Simulation summary

Task: estimate the rev-vdW-DF2//r2SCAN+rVV10 result for the reaction H* + H* → H2(g) (recombinative desorption) at the two atoms of one dimer (Ge-H and Ge-H) on otherwise clean 2×1-reconstructed Ge(001) under an in-plane strain of −3.0% (2.41 nm² cell) (remark: not checked against measurements; other bonds change too; the surface rearranged as it relaxed).
Answer: net reaction energy to the desorbed, separated products 0.78 eV, reaction energy, final state = products on the surface before desorption 0.71 eV and energy required to desorb the gaseous product 0.07 eV

Task: estimate the r2SCAN molecular dynamics result for one impact of a neutral 25 eV Cl atom on rearranged form of amorphous SiO2 with F (incident along the normal, on a line that passes 0.56 Å from F 1.4 Å below the top and 0.92 Å from Si 2.3 Å below the top, slab at 0 K, depths below the host's highest atom, negative above it) (remark: the slab is thin for this impact; one trajectory, not a mean; a learned potential made the glass).
Answer: depth of the impinging particle after 0.8 fs of simulation time -1.80 Å, depth of the impinging particle after 6.2 fs of simulation time -1.17 Å, depth of the impinging particle after 11.6 fs of simulation time -0.55 Å, depth of the impinging particle after 17.3 fs of simulation time 0.08 Å, depth of the impinging particle after 20.3 fs of simulation time 0.34 Å and depth of the impinging particle after 26 fs of simulation time 0.71 Å

Task: estimate the harmonic transition-state theory on RPBE//rev-vdW-DF2 result for the reaction Si3H8* → SiH3SiHSiH3* + H* on Si-terminated CoSi2(111) precovered with 6.3 CH2CHCH2 per nm² (1.12 nm² cell) (remark: the surface itself rearranges; the search may have missed a lower arrangement of the layer; the barrier may be too low, as DFT didn't follow the whole path).
Answer: log10 of the reactive uptake coefficient at 300 °C, excluding site blocking by the layer -32.1

Q: What does r2SCAN+rVV10 give for the removal of one surface atom as H2O(g) on initially clean wurtzite ZnO(10-10) surface after adsorption of 3.0 HBr molecules per nm² (1.34 nm² cell) (remark: not checked against measurements; an upper bound)?
A: The removal energy at the easiest site found, with any ligands taken from the surface is 3.34 eV.

Q: What does rev-vdW-DF2 give for O2(ads) → 2 O(ads) on acac-covered Rh(111) (1.9 ligands nm⁻²) (1.57 nm² cell, acac: acetylacetonate) (remark: this method missed its lab check on clean surfaces' barriers; the clean surface's value is doubtful; the clean surface's cell may differ in width)?
A: The ΔE_a,app (covered − clean), with gas-phase reference states is -0.11 eV.

Task: estimate the DFT-r2SCAN result for a free-standing 0.62 nm diameter [100] nanowire of Mo (space group Im-3m) (6 atoms per repeat).
Answer: average relaxation-induced bond strain with respect to the ideal as-cut geometry -4.3 % and largest center-to-center distance between atoms across the nanowire 4.7 Å

Task: estimate the DD-PBE0 on HSE06 geometries result for titanium in an interstitial position (Ti_i) in diamond cubic silicon (space group Fd-3m) (charge +2, spin 1, about C3v symmetry, nucleus: Ti with 10 Si at 2.48 to 2.81 Å, part of the defect and with the most spin) (remark: not checked against measurements; rough, as it's sensitive to the k-mesh).
Answer: ⁴⁷Ti QCC 12.5 MHz

Task: estimate the DFT-PBEsol result for Y3Os (space group Pnma) (r2SCAN structure, axes c < a < b).
Answer: ρ₀λ product along a (constant mean free path approximation) 33.4 ×10⁻¹⁶ Ω m², ρλ along the b axis at constant λ 32.4 ×10⁻¹⁶ Ω m², ρ₀λ product along c (constant mean free path approximation) 30.1 ×10⁻¹⁶ Ω m² and product of bulk resistivity and electron mean free path ρ_0λ (constant λ, conductivity averaged over directions) 31.9 ×10⁻¹⁶ Ω m²